Crystal & Space group & Theory & Result \\
\hline
Sr2ScRuO6 & I4/m & r2SCAN meta-GGA & atomic volume 13 Å³/atom \\
Sr2Ni2O5 & Pbam & r²SCAN+U & mass per unit volume 5.58 g/cc; energy above the convex hull of competing phases 73 meV/atom; density of states at the Fermi energy 0.27 per eV per atom \\